Simulation summary

HSE06 on r²SCAN geometries run on amorphous gallium zinc oxide with an atomic Ga:Zn ratio of 2:1, O atom (bonded to 2 Ga and 1 Zn; 3.89 Å from the defect) at an O vacancy holding one H (charge -1; as H on metal; the missing O was bonded to 3 Ga; nearest metals Ga at 1.4 Å, Ga at 1.6 Å, Ga at 2.2 Å, Ga at 3.4 Å and Zn at 3.4 Å) (remark: such values missed their lab check; a learned potential made the glass; metals trap two of the electrons, and in HSE06 such forms are almost never as stable as charge +1) finished: C_Q (e²qQ/h) of ¹⁷O = 6.22 MHz
HSE06 on r²SCAN geometries run on amorphous indium gallium zinc oxide with an atomic ratio of In:Ga:Zn = 2:1:2, O atom (bonded to 2 In and 1 Ga; 3.44 Å from the defect) at interstitial H (charge -1; as a hydroxyl; nearest metals Zn at 2.4 Å, Zn at 2.4 Å, Zn at 2.6 Å, In at 2.9 Å and In at 3.0 Å) (remark: such values missed their lab check; a learned potential made the glass; it may ionize in a larger cell; metals trap two of the electrons, and in HSE06 such forms are almost never as stable as charge +1; includes a lasting rearrangement of the glass) finished: C_Q (e²qQ/h) of ¹⁷O = 6.09 MHz
r²SCAN with semicore states run on low-density non-crystalline InGaZnO₄ (mass density 4.75 g/cm³), O atom (bonded to 1 Ga and 2 Zn at 1.81 to 1.99 Å), defect-free, quenched sample 3 (remark: such values missed their lab check; a learned potential made the glass) finished: C_Q (e²qQ/h) of ¹⁷O = 5.64 MHz
DFT (r2SCAN) run on amorphous indium gallium zinc oxide with an atomic ratio of In:Ga:Zn = 2:1:1, O atom (bonded to 3 In; 3.14 Å from the defect) at an O vacancy holding one H (charge -1; as H on metal; the missing O was bonded to 3 In and 1 Zn; nearest metals Ga at 1.6 Å, In at 1.7 Å, In at 2.4 Å, Zn at 3.0 Å and In at 3.6 Å) (remark: such values missed their lab check; a learned potential made the glass; metals trap two of the electrons, and in HSE06 such forms are almost never as stable as charge +1) finished: C_Q (e²qQ/h) of ¹⁷O = 3.99 MHz, quadrupolar asymmetry parameter ηQ = 0.53
HSE06 on r²SCAN geometries run on amorphous In-Ga-Zn oxide (In:Ga:Zn = 1:3:2), O atom (bonded to 3 In and 1 Ga; 3.41 Å from the defect) at interstitial H (charge -1; as H on metal; nearest metals Zn at 1.7 Å, In at 1.8 Å, Ga at 2.8 Å, In at 3.2 Å and Zn at 3.2 Å) (remark: such values missed their lab check; a learned potential made the glass; the structure isn't a minimum in HSE06; usually not the lowest form at this charge) finished: C_Q (e²qQ/h) of ¹⁷O = -2.14 MHz
LAK on r²SCAN geometries run on amorphous indium gallium zinc oxide with an atomic ratio of In:Ga:Zn = 3:1:2, O atom (bonded to 1 In and 3 Zn; 3.76 Å from the defect) at an O vacancy holding two H (charge 0; as two H on metals; the missing O was bonded to 2 In and 1 Ga; nearest metals Ga at 1.8 Å, In at 2.1 Å, In at 2.4 Å, Ga at 3.4 Å and Zn at 3.5 Å) (remark: such values missed their lab check; a learned potential made the glass; the sign means little, as η is near 1) finished: C_Q (e²qQ/h) of ¹⁷O = 2.28 MHz
HSE06 on r²SCAN geometries run on amorphous indium gallium oxide with an atomic In:Ga ratio of 1:1, O atom (bonded to 2 In and 1 Ga at 1.95 to 2.14 Å), defect-free, quenched sample 1 (remark: such values missed their lab check; a learned potential made the glass) finished: C_Q (e²qQ/h) of ¹⁷O = 4.26 MHz
DFT (r2SCAN) run on amorphous indium gallium zinc oxide with an atomic ratio of In:Ga:Zn = 3:2:1, O atom (bonded to 2 In and 1 Ga at 1.80 to 2.17 Å), defect-free, quenched sample 1 (remark: such values missed their lab check; a learned potential made the glass) finished: C_Q (e²qQ/h) of ¹⁷O = 5.67 MHz, quadrupolar asymmetry parameter ηQ = 0.10
HSE06 on r²SCAN geometries run on amorphous indium gallium zinc oxide with an atomic ratio of In:Ga:Zn = 4:2:3, O atom (bonded to 3 In at 2.08 to 2.15 Å), defect-free, quenched sample 2 (remark: such values missed their lab check; a learned potential made the glass) finished: C_Q (e²qQ/h) of ¹⁷O = 5.65 MHz
LAK on r²SCAN geometries run on amorphous indium gallium zinc oxide with an atomic ratio of In:Ga:Zn = 1:3:6, O atom (bonded to 1 In, 1 Ga and 1 Zn; 3.62 Å from the defect) at interstitial H (charge +1; as a hydroxyl; nearest metals Zn at 2.5 Å, In at 2.5 Å, Zn at 2.8 Å, In at 2.8 Å and Zn at 2.8 Å) (remark: such values missed their lab check; a learned potential made the glass) finished: C_Q (e²qQ/h) of ¹⁷O = 3.67 MHz
LAK on r²SCAN geometries run on amorphous In-Ga oxide (In:Ga = 3:1), O atom (bonded to 2 In and 1 Ga; 2.88 Å from the defect) at interstitial H (charge -1; as a hydroxyl; nearest metals In at 2.6 Å, In at 2.6 Å, In at 3.2 Å, Ga at 3.2 Å and In at 3.3 Å) (remark: such values missed their lab check; a learned potential made the glass; it may ionize in a larger cell; metals trap two of the electrons, and in HSE06 such forms are almost never as stable as charge +1) finished: C_Q (e²qQ/h) of ¹⁷O = 4.29 MHz
r²SCAN with semicore states run on amorphous Ga-Zn oxide (Ga:Zn = 1:2), O atom (bonded to 4 Zn at 1.93 to 2.02 Å), defect-free, quenched sample 1 (remark: such values missed their lab check; a learned potential made the glass) finished: C_Q (e²qQ/h) of ¹⁷O = -1.84 MHz
LAK on r²SCAN geometries run on amorphous indium zinc oxide with an atomic In:Zn ratio of 1:1, O atom (bonded to 4 In; 3.08 Å from the defect) at interstitial H (charge -1; as H on metal; nearest metals In at 2.0 Å, In at 2.0 Å, Zn at 2.8 Å, In at 2.9 Å and In at 3.8 Å) (remark: such values missed their lab check; a learned potential made the glass; usually not the lowest form at this charge) finished: C_Q (e²qQ/h) of ¹⁷O = 1.15 MHz
r²SCAN with semicore states run on amorphous indium gallium zinc oxide with an atomic ratio of In:Ga:Zn = 1:1:2, O atom (bonded to 1 In, 1 Ga and 2 Zn at 1.91 to 2.15 Å) (the lower in coupling of 2 such), defect-free, quenched sample 4 (remark: such values missed their lab check; a learned potential made the glass) finished: C_Q (e²qQ/h) of ¹⁷O = -3.03 MHz
r²SCAN with semicore states run on amorphous In-Ga-Zn oxide (In:Ga:Zn = 10:1:1), O atom (bonded to 4 In at 2.18 to 2.26 Å), defect-free, quenched sample 2 (remark: such values missed their lab check; a learned potential made the glass) finished: C_Q (e²qQ/h) of ¹⁷O = 3.06 MHz
LAK on r²SCAN geometries run on a-Ga₂O₃, O atom (neighbours Ga at 1.83 Å (which has 4 O), Ga at 1.93 Å (4 O), Ga at 2.02 Å (5 O); 2.38 Å from the defect) at an O vacancy (charge 0; the missing O was bonded to 4 Ga; nearest metals Ga at 1.4 Å, Ga at 2.0 Å, Ga at 2.1 Å, Ga at 2.2 Å and Ga at 3.4 Å) (remark: such values missed their lab check; a learned potential made the glass) finished: C_Q (e²qQ/h) of ¹⁷O = 6.06 MHz, quadrupolar asymmetry parameter ηQ = 0.30